Within DD-PBE0 + transition-state theory with r²SCAN prefactors, H interstitial in 4:1:1 (In:Sn:Zn) amorphous In-Sn-Zn oxide (150-atom model no. 4) (remark: a learned potential made the glass; the activation energy is too high, to judge by measurements on In-Ga-Zn oxides) is found to have an activation energy of the defect's diffusivity (charge +1, 100 to 400 °C) of 1.18 eV and a log10 of the diffusivity's Arrhenius prefactor in cm²/s (charge +1, 100 to 400 °C) of -1.2.
Within HSE06 hybrid DFT, V_Zn in sphalerite zinc monoselenide (charge state -2) (remark: a lower structure may have been missed; this charge state may not be the stable one) is found to have a distance from the vacant site to Se (the 4 nearest Se) of 2.35 Å.
Mn on a Ni site at the Σ9 (221)[1-10] symmetric tilt grain boundary of CsCl-structured NiAl (solute on the roomiest Ni site, 0.74 nm² of boundary per solute atom) was studied in r2SCAN meta-GGA (remark: not checked against measurements), where its segregation energy from a substitutional site in bulk NiAl (negative if bound) equals -0.28 eV.
Within HSE06 ΔSCF on r²SCAN geometries, a defect pair of a N dopant on an O site and a Si-on-Hf antisite defect in hafnon (hafnium(IV) silicate) (charge +3, atom: O with 1 N at 1.46 Å, 1 Si at 1.74 Å and 1 Hf at 2.28 Å, 1.5 Å from the defect) (remark: such values missed their lab check) is found to have a core-level O 1s binding-energy shift (relative to the perfect crystal) of 3.35 eV.
A defect pair of a F dopant on an O site and a Si dopant on an Y site in cubic yttrium(III) oxide (charge +2, on the Y site with 6 O at 2.25 to 2.33 Å, atom: F with 3 Y at 2.25 to 2.30 Å and 3 O at 2.75 to 2.81 Å, part of the defect) was studied in HSE06 ΔSCF on r²SCAN geometries (remark: such values missed their lab check, which had only other elements), where its core-level F 1s binding-energy shift (relative to F on O's site at charge +1) equals -0.26 eV.
Within r2SCAN meta-GGA, orthorhombic Ag$_{3}$Sn (space group Pmmn) (D0a, axes ordered b < c < a, shear system (010)[001] with the remaining five stress components relaxed) is found to have a stiffness of the softest long-wavelength acoustic wave (at 9.6% shear strain) of 7.3 GPa.
Within LAK on r²SCAN geometries, an O atom (bonded to 4 In; 2.91 Å from the defect) at interstitial H (charge -1; as H on metal; nearest metals In at 1.9 Å, In at 2.7 Å, In at 2.9 Å, In at 3.1 Å and In at 3.2 Å) in amorphous In$_{2}$O$_{3}$ (remark: such values missed their lab check; a learned potential made the glass; usually not the lowest form at this charge) is found to have a quadrupole coupling C_Q of ¹⁷O of 2.27 MHz.
oxygen interstitial close to the amorphous HfO$_{2}$/amorphous InGaZnO$_{4}$ interface (a-HfO$_{2}$ at 0.0 Å from interface 1, charge state +2: 2 O, charge state -2: 1 Ga + 1 Hf + 1 Zn) was studied in HISS (remark: one site in one model; includes a wider rearrangement of the stack; the defect moves or rebonds away from this site; the same calculation in HSE06 missed its lab check), where its transition level above valence band of amorphous InGaZnO4 (+1/0) equals 1.47 eV.
Within RPBE on r²SCAN geometries, one impact of a neutral 50 eV Xe atom on fluorinated (-111) surface of monoclinic HfO$_{2}$ with 18.3 fluorine atoms per square nanometer (normal incidence aimed 1.14 Å from F and 1.30 Å from Hf, these being 1.0 Å above and 0.5 Å below the top respectively, slab at 0 K, at F$_{max}$ on the projectile) (remark: not checked against measurements; one trajectory, not a mean) is found to have a potential energy (relative to the slab at rest and the projectile far away) of 21.44 eV.
A Hf atom (bonded to 4 O, and to Mo of the surface) of intact adsorbed Hf(OEt)4 on bare Mo(110) (coverage 0.65 per nm²) was studied in RPBE ΔSCF on r²SCAN+rVV10 geometries (remark: not checked against measurements; less sure for a transition metal in a compound), where its core-level Hf 4f7/2 binding-energy shift (relative to Hf bonded to 4 O in gaseous Hf(OEt)4, after adding the adsorbate-free surface's work function) equals -1.52 eV.
H_O in a-InTiO (In:Ti = 5:1) (E$_{F}$ at the conduction band edge, referenced to half the total energies of O$_{2}$ and H$_{2}$) was studied in r2SCAN meta-GGA (remark: a learned potential made the glass; not checked against measurements; single trapped electrons weren't searched, and may be lower in hybrids; some of its traps are shallow in r2SCAN, and may ionise in a larger cell; at some sites another trap is over 1 eV lower), where its standard deviation over sites of the formation energy (charge -1) equals 0.75 eV.
Brittle cleavage along a (111) sheet of Cu solutes occupying Co lattice sites in cubic CoSi$_{2}$ (cobalt disilicide) (space group Fm-3m) (fluorite (C1) structure, 2.05 Cu atoms/nm², i.e. 1 per 4 primitive cells of the cleavage plane, no net charge in the cell, fracture between atomic planes separated by 1.53 Å, both surfaces terminated by Si) was studied in PBEsol on rescaled r²SCAN geometries (remark: not checked against measurements), where its change in the rigid work of separation per Cu atom (from the pure crystal's) equals -0.44 eV, its peak traction (in rigid separation, estimated at r2SCAN's peak opening) equals 28.5 GPa and its relative change in the peak traction (from the pure crystal's, estimated at r2SCAN's peak opening) equals -2.1 %.
Within LAK on r²SCAN geometries, an O atom (bonded to 4 Ga; 2.64 Å from the defect) at interstitial H (charge -1; as H on metal; nearest metals Ga at 1.6 Å, Ga at 2.1 Å, In at 2.9 Å, Ga at 3.0 Å and Ga at 3.0 Å) in a-InGaO (In:Ga = 1:5) (remark: such values missed their lab check; a learned potential made the glass; usually not the lowest form at this charge) is found to have a quadrupole coupling C_Q of ¹⁷O of -1.77 MHz.
Within r²SCAN+rVV10, Zn6 supported on trimethylsilylated α-cristobalite SiO$_{2}$(101) with OSiMe3 and OH surface densities of 2.4 and 2.4 nm⁻², respectively (lowest in energy among the heaped or upright isomers) (remark: may include a change of the surface itself; an atom lies within the surface) is found to have a shortest Zn-Zn distance within the cluster of 2.58 Å, a shortest distance to a surface O atom of 2.61 Å, a net Bader charge on the cluster of 0.17 e, a net Hirshfeld spin moment on the cluster of 0.0 μB and an adhesion energy against the free cluster frozen in this shape (positive if bound) of 0.80 eV.
Within PBEsol ΔSCF on HSE06 geometries, an added Ge atom (bonded to 3 N at 1.99 to 2.08 Å; 0.4 Å into the GaN from the interface at the Ga face (0001) of GaN) at a Ga dangling bond (backed by three N) with Ge in place of the Ga (charge 0; 0.4 Å into the GaN from the interface at the Ga face (0001) of GaN) in a stack of SiO$_{2}$/GaN system (polar GaN orientations) (remark: atoms' shifts narrowly missed their lab check; one small model of the interface) is found to have a difference of the Ge 2p binding energy from that of gaseous GeH4 (the solid's counted from the valence band maximum of GaN, and the gas's from the vacuum level) of -8.53 eV.
SiH3 adsorbed on Si-terminated C54-TiSi2(111) precovered with 1.7 C6H6 per nm² (1.82 nm² cell) was studied in RPBE//rev-vdW-DF2 (remark: the same calculation in rev-vdW-DF2 missed its lab check on clean surfaces), where its formation energy (against SiH4(g) and H2(g)) equals 0.05 eV.